Crystal & Space group & Theory & Result \\
\hline
sodium tin bromide (NaSnBr3) & Cmc21, no. 36 & r2SCAN+rVV10 shifted to the HSE06 gap & onset of direct absorption at 1 per μm 3.19 eV; calculated onset above band gap 0.18 eV; onset of direct absorption at 10 per μm 3.65 eV; direct absorption at 589 nm 0.00 per μm; efficiency of an ideal solar cell 0.5 μm thick by direct absorption 2.7 % \\
NiCoCr4S8 & F-43m & r²SCAN & mean electron mass 3.10 m_e \\